Crystal, Symmetry, Theory, E_f [eV atom⁻¹]
SnIF, Pnma, r²SCAN+rVV10, -1.47
Sn2AgSc, "P4/mmm, no. 123", DFT (r2SCAN), -0.32
GaLiK2As2, "Ibam, no. 72", rev-vdW-DF2, -0.61
Li3AlTeO6, C2, DFT (r2SCAN), -2.16
MnK2SiO5, "P2_1, no. 4", r²SCAN+U, -2.28
P4S6I2, P1, r²SCAN+D4, -0.11
Gd5KS6, "P-3m1, no. 164", DFT (r2SCAN), -2.22
MnNdLiGe2, "I-4m2, no. 119", DFT (r2SCAN), -0.64
Co2Rb2O5, "C2/c, no. 15", r²SCAN+U, -1.21
CrVP, "P-62m, no. 189", DFT (r2SCAN), -0.64
Ac3Cs2SbPo4, "R-3m, no. 166", r²SCAN+rVV10, -1.52
Cs2PtAs2, Cmcm, HSEsol, -0.63